First-principles data

When Fe8Rh3Pt2Ni3 in Amm2 is calculated with PBEsol, the density of states within about 0.4 eV of the Fermi level is 1.075 states/eV per atom, the spin polarisation near the Fermi level is -9.55 % and the largest spin moment on one atom is 2.723 μB.
When Hf2Zr2Pt3Au in Fmm2 is calculated with r²SCAN, the density of states within about 0.4 eV of the Fermi level is 0.805 states/eV per atom.
When TiSn3S4Te4 in C2 is calculated with HSE06, the density of states within about 0.4 eV of the Fermi level is 0.239 states/eV per atom.
We ran OFR2 on ordered Ba₀.₅Ca₀.₅Si₂ in P6/mmm, hexagonal and found that its density of states within about 0.4 eV of the Fermi level is 0.501 states/eV per atom.